crystal  functional  remark  result
amorphous InGaZnO4 with one O atom replaced by Cl  r²SCAN  a learned potential made the glass; not checked against measurements  standard deviation over sites of the reaction energy of filling the O vacancy (from ½Cl2, charge 0 when empty and +1 when filled, Fermi level at the conduction band minimum) 0.54 eV; standard deviation over sites of the reaction energy of filling the O vacancy (from ½Cl2, charge +2 when empty and +1 when filled, Fermi level at the conduction band minimum) 0.58 eV
O-site F in amorphous In-Ga mixed oxide ([In]:[Ga] = 3:1)  HISS  a learned potential made the glass; not checked against measurements; the sites that gave a value needn't be typical  standard deviation over sites of the reaction energy of filling the O vacancy (from ½F2, charge 0 when empty and +1 when filled, Fermi level at the conduction band minimum) 0.39 eV